First-principles data

* monoclinic GaAl2P2N [#8]: PBEsol density 3.350 g/cm³, mean distance to the nearest neighbour 2.073 Å, lattice constant a 12.02 Å, lattice constant b 3.591 Å, lattice constant c 5.047 Å, β of the conventional cell 114.7 °
* monoclinic ordered FeSe1.5S0.5 [#6]: PBEsol density 6.930 g/cm³, mean distance to the nearest neighbour 2.278 Å, mean distance from S to its 4 nearest neighbours 2.315 Å, mean distance from Se to its 4 nearest neighbours 2.370 Å
* orthorhombic Nb3Ag [#65]: PBEsol density 9.307 g/cm³, mean distance to the nearest neighbour 2.758 Å, lattice constant a 3.348 Å, lattice constant b 4.383 Å, lattice constant c 9.401 Å, mean distance from the Nb site to its first shell of neighbours 2.966 Å
* hcp Cd [P63/mmc]: PBEsol (remark: doubtful: the k-mesh, or the interpolation on it, may be too coarse) density 8.985 g/cm³, mean distance to the nearest neighbour 3.012 Å, lattice constant a 3.012 Å, lattice constant c 5.288 Å, mean distance from the Cd site to its 12 nearest neighbours 3.088 Å; vs experimental value: density 8.65 g/cm³ (distorted hexagonal), a = 2.98, c = 5.62 Å (hexagonal)
* tetragonal TiCoIr2 [#99]: PBEsol density 15.08 g/cm³, mean distance to the nearest neighbour 2.495 Å, lattice constant a 3.153 Å, lattice constant c 5.439 Å, mean distance from the Ir site to its first shell of neighbours 2.746 Å
* rock-salt TaC [Fm-3m]: PBEsol density 14.64 g/cm³, mean distance to the nearest neighbour 2.220 Å, lattice constant a 4.440 Å, mean distance from the Ta site to its 6 nearest neighbours 2.220 Å; vs experimental value: density 14.48 g/cm³ (theoretical density), a = 4.456 Å
* cubic CdPb3F8 [#221]: PBEsol density 7.687 g/cm³, mean distance to the nearest neighbour 2.425 Å, lattice constant a 5.763 Å, mean distance from Pb to its 8 nearest neighbours 2.533 Å, mean distance from Cd to its 8 nearest neighbours 2.389 Å
* cubic InN: PBEsol density 6.879 g/cm³, mean distance to the nearest neighbour 2.162 Å, lattice constant a 4.992 Å, mean distance from the In site to its 4 nearest neighbours 2.162 Å; vs experimental value: density 6.97 g/cm³ (cubic, X-ray), a = 4.98 Å (cubic, 300 K)
* Na2O [Fm-3m]: PBEsol density 2.436 g/cm³, mean distance to the nearest neighbour 2.394 Å, lattice constant a 5.529 Å, mean distance from the Na site to its 4 nearest neighbours 2.394 Å; vs experimental value: density 2.36 g/cm³, a = 5.56 Å (fcc, 298 K)
* orthorhombic In2GaN3 [#71]: PBEsol density 8.163 g/cm³, mean distance to the nearest neighbour 2.204 Å, lattice constant a 3.179 Å, lattice constant b 4.552 Å, lattice constant c 9.597 Å, mean distance from the In site to its 6 nearest neighbours 2.295 Å
* monoclinic Na [#12]: PBEsol density 1.050 g/cm³, mean distance to the nearest neighbour 3.683 Å, lattice constant a 6.357 Å, lattice constant b 3.722 Å, lattice constant c 9.409 Å, β of the conventional cell 101.5 °; vs experimental value: Na (bcc, Im-3m): density 0.968 g/cm³ (293 K)
* Ba2SrAl3Ge3H3 [R3]: PBEsol density 4.585 g/cm³, mean distance to the nearest neighbour 2.138 Å, lattice constant a 7.441 Å, lattice constant c 15.05 Å, mean distance from Ba to its 3 nearest neighbours 2.580 Å, mean distance from Sr to its 3 nearest neighbours 2.469 Å
* alpha-Li2O, -2% biaxial strain parallel to (001): PBEsol density 2.139 g/cm³, mean distance to the nearest neighbour 1.960 Å, shortest distance from Li to its first shell of neighbours 1.960 Å, longest distance from Li to its first shell of neighbours 1.960 Å, strain normal to the (001) plane 0.397 %; vs experimental value: unstrained Li2O (Fm-3m): density 2013 kg/m³ (298 K)
* cubic Rb2SiF6 [#225]: PBEsol density 3.509 g/cm³, mean distance to the nearest neighbour 1.996 Å, lattice constant a 8.399 Å, mean distance from the Rb site to its 12 nearest neighbours 2.995 Å; vs experimental value: density 3.332 g/cm³ (293 K), a = 8.47 Å (J1_1 (K2PtCl6 type), diffraction)
* cubic ZnO [#216], -2.4% strain applied along the [110] axis: PBEsol density 5.775 g/cm³, mean distance to the nearest neighbour 1.967 Å, shortest distance from Zn to its first shell of neighbours 1.967 Å, longest distance from Zn to its first shell of neighbours 1.967 Å, mean transverse strain 0.879 %; vs experimental value: unstrained ZnO (hexagonal, P63mc): density 5606 kg/m³ (293 K)
* tetragonal LiAg [#129], superlattice with 2/2 periodicity: PBEsol density 5.936 g/cm³, mean distance to the nearest neighbour 2.689 Å, lattice constant a 3.294 Å, lattice constant c 5.918 Å, mean distance from Li to its 12 nearest neighbours 2.889 Å, mean distance from Ag to its 12 nearest neighbours 2.878 Å; vs experimental value: LiAg (CsCl type, Pm-3m): density 5.99 g/cm³